DFT results

## 4H-SiC, started as P63mc
DFT-PBE results
relative energy E_rel (reference: R3m structure): -0.06 meV/atom